- monoclinic hafnium oxide (space group P21/c), nearest-neighbor Sn_Hf–O_i pair, charge -1, spin 1/2, about C1 symmetry, nucleus: Hf with 8 O at 2.05 to 2.33 Å, 2.18 Å from the atom with the most spin: HSE06 (remark: this charge is never the stable one) spin density integrated over the atom's Voronoi cell -0.013 electrons, site-projected net spin of s character (PAW sphere) -0.001 electrons, atomic p spin population ρp (PAW sphere) -0.001 electrons, d contribution to the site's PAW-sphere spin magnetisation -0.012 electrons